DFT results

With HSE06, we obtain for Te substituting for Ga in rock-salt GaN (Fm-3m) (1 in 16) a calculated electronic gap between occupied and empty levels of 0.000 eV.
Calculations on Ga substituting for Ge (site 1 of 3) in Y2Ni3TiGe4 (C222) (1 in 12) with PBEsol yield an average DOS within approximately ±0.4 eV of the Fermi level of 0.519 states/eV per atom.
Calculations on Cs3RbLi2Sb2 (cesium rubidium lithium antimonide) (Pm, monoclinic) with r2SCAN yield an average volume per atom of 43.0 Å³/atom.
With r2SCAN+rVV10+SOC, we obtain for the (100) surface of Ti3Ga intermetallic (Pmmn, orthorhombic) (9.2 Å thick layer) an average DOS within approximately ±0.2 eV of the Fermi level of 1.071 states/eV per atom.
Calculations on the (11-20) surface of AgIn3 intermetallic (P-6m2, hexagonal) (6.5 Å thick layer) with r2SCAN (remark: doubtful: the cells may differ in a second way, such as a distortion that only some of them made, so their differences needn't come from the stated change) yield a surface energy per unit area of 0.36 J m⁻².
Calculations on neutral antisite tantalum on the titanium sublattice (TaTi) (site 3 of 3) in Ta4Ti3SiC4 (P3m1, trigonal) (48-atom supercell) with optPBE-vdW yield an average DOS within approximately ±0.4 eV of the Fermi level of 0.502 states/eV per atom.
With r2SCAN, we obtain for Sc3LaAs4Te4 (Pm, monoclinic) a formation enthalpy of -1.19 eV/atom.
Calculations on Ga3In3Cu2P4S4 (I222, orthorhombic) with PBEsol yield a calculated electronic band gap of 0.36 eV.
Calculations on the (10-10) surface of Y3NiIn3Sn2 intermetallic (P-62m, hexagonal) (13.0 Å thick layer) with vdW-DF2 yield a calculated electronic band gap of 0.00 eV.
Calculations on the (010) surface of InGa2Al2Sb5 (Cm) (6.6 Å film) with PBEsol yield a surface energy per unit area of 0.57 J m⁻².
Calculations on a neutral missing rhodium atom (VRh) in Ca2RhZn3 intermetallic (R-3m, rhombohedral) (24-atom supercell) with HSE12 yield an average DOS within approximately ±0.4 eV of the Fermi level of 0.369 states/eV per atom.
With BEEF-vdW, we obtain for the (110) surface of SrAuAs (strontium gold arsenide) (I4_1md, tetragonal) (12.4 Å thick layer) an electron affinity χ of 3.67 eV.
Calculations on the (110) surface of Nb4VRu intermetallic (P4/mmm, tetragonal) (11.2 Å thick layer) with PBEsol yield a surface energy per unit area of 2.57 J m⁻².
With r2SCAN+rVV10, we obtain for platinum on the titanium site (PtTi) in Cu3Au-type Ir3Ti (1 in every 8 substituted) a substitution energy of 3.81 eV.
Calculations on the (001) surface of Nb6Mo5Mn (Immm) (6.7 Å film) with r2SCAN yield a surface energy per unit area of 2.88 J m⁻².
With mBEEF, we obtain for V12AsP3 (Fm-3) (remark: doubtful: it includes the strain energy of another functional's geometry) a formation enthalpy of -0.63 eV/atom.
With r2SCAN+D3(BJ), we obtain for Hf4Se3STe4 (Cm) an average volume per atom of 27.8 Å³/atom.
Calculations on the (110) surface of MgZnTe2 (magnesium zinc telluride) (I-42d, tetragonal) (15.5 Å thick layer) with HSE06 yield a calculated smallest direct gap of 2.887 eV.
Calculations on the (010) surface of Ti3Mo5 intermetallic (C2/m, monoclinic) (11.2 Å thick layer) with r2SCAN yield an average DOS within approximately ±0.2 eV of the Fermi level of 1.030 states/eV per atom.
Calculations on Bi substituting for Nb in Hf3NbN4 (R-3m) (1 in 4) with HSE06 (remark: doubtful: it includes the strain energy of another functional's geometry) yield a substitution energy of 6.82 eV.
With HSE06, we obtain for the (100) surface of PtSnSe (Pca21) (12.5 Å film) a calculated smallest direct gap of 0.247 eV.
Calculations on TiAu2Al intermetallic (Fm-3m, cubic) with r2SCAN+SOC yield an average DOS within approximately ±0.2 eV of the Fermi level of 0.459 states/eV per atom and an average electron speed at the Fermi level of 4.630 10⁵ m/s.
With HSE06, we obtain for the (110) surface of Ba2SrMg intermetallic (P4/mmm, tetragonal) (12.2 Å thick layer) a calculated electronic band gap of 0.00 eV.
With PBEsol, we obtain for Zn4CdS2Te3 (11-20) (R3m, rhombohedral) (8.3 Å thick layer) an electron affinity χ of 3.76 eV.
Calculations on a neutral missing scandium atom (VSc) (site 3 of 3) in YScN2 (yttrium scandium nitride) (C2, monoclinic) (36-atom supercell) with HSE06 (remark: doubtful: the moment doesn't fit the electron count, so bands are partly filled on this k-mesh) yield a calculated largest gap near E_F of 0.797 eV, a calculated electronic gap between occupied and empty levels of 0.000 eV, a total magnetization of the cell of 2.25 μ_B and a highest spin magnetic moment among all atomic sites of 0.530 μ_B.
Calculations on Ag3ScAs2O7N (P1, triclinic) (middle impurity pair) with HSE06 yield a shortest N–N distance of 2.960 Å.
With PET-MAD-S 1.6 (machine-learned potential), we obtain for chlorine on the selenium site (ClSe) (site 2 of 3) in Ge4SSe3 (Pc, monoclinic) (1 in every 12 substituted) (remark: doubtful: it includes the strain energy of another functional's geometry) a substitution energy of -0.04 eV.
Calculations on SnP2O6F2 (P-3) with LDA yield an electron effective mass of 0.82 mₑ.
With PBEsol, we obtain for a neutral missing titanium atom (VTi) in Ti6NO (R-3, rhombohedral) (32-atom supercell) an average DOS within approximately ±0.4 eV of the Fermi level of 0.826 states/eV per atom.
With PBEsol, we obtain for MoRh2 intermetallic (Cmcm, orthorhombic) an average DOS within approximately ±0.4 eV of the Fermi level of 0.778 states/eV per atom.
With LDA, we obtain for a neutral missing zinc atom (VZn) in ZnHg3S2Se2 (Pmm2, orthorhombic) (supercell size: 32 atoms, reference: pure elements) (remark: doubtful: it includes the strain energy of another functional's geometry) an E_form of 3.03 eV.
Calculations on tin on the manganese site (SnMn) in MnAl intermetallic (Pm-3m, cubic) (1 in every 16 substituted) with r2SCAN yield an average DOS within approximately ±0.4 eV of the Fermi level of 0.505 states/eV per atom, a spin polarization ratio near the Fermi energy of -46.08 % and a highest spin magnetic moment among all atomic sites of 3.478 μ_B.